DFT results

Ta₂WMo₆ in C2/m, (100)-oriented surface, 12.2 Å film by HSE06 => density of states within about 0.2 eV of the Fermi level 0.495 states/eV per atom
inverse Heusler Fe₂CoGe, (110)-oriented surface, 4.0 Å film by LDA (remark: doubtful) => density of states within about 0.2 eV of the Fermi level 1.084 states/eV per atom, spin polarisation near the Fermi level -44.52 %
ScAgGa in Immm, (100)-oriented surface, 4.5 Å film by r2SCAN => density of states within about 0.2 eV of the Fermi level 0.888 states/eV per atom
V₂Ru₃Ge₂ in R3m, (11-20)-oriented surface, 6.2 Å film by PBEsol => density of states within about 0.2 eV of the Fermi level 0.845 states/eV per atom
NiSn in P6/mmm by HSE06 => density of states within about 0.2 eV of the Fermi level 0.469 states/eV per atom
Ta2Al, (101) film, about 10 Å thick, with Ga for the outermost Al by WC => density of states within about 0.2 eV of the Fermi level 0.820 states/eV per atom
MgSc₂Mn in P4/mmm by PBEsol => density of states within about 0.2 eV of the Fermi level 1.004 states/eV per atom, mean Fermi velocity 2.313 10⁵ m/s, spin polarisation near the Fermi level -53.64 %, shear modulus (Hill average) 33.91 GPa, Young's modulus (Hill average) 86.84 GPa, elastic constant C11 126.4 GPa
WReS₃Se in Cm, nanosheet, 3 layers by LDA => density of states within about 0.2 eV of the Fermi level 0.486 states/eV per atom
Ca3PdCu in P21/m, (010) surface, 8.3 Å film by r2SCAN => density of states within about 0.2 eV of the Fermi level 0.547 states/eV per atom
TaNi₄Ga in C2/m by r2SCAN+rVV10 => density of states within about 0.2 eV of the Fermi level 0.505 states/eV per atom
Y2NO in R-3m, (11-20) surface, 10.2 Å film by r2SCAN => density of states within about 0.2 eV of the Fermi level 0.306 states/eV per atom
Sc₅Ag₄In in P4/mmm, (110)-oriented surface, 7.2 Å film by HSEsol => density of states within about 0.2 eV of the Fermi level 0.746 states/eV per atom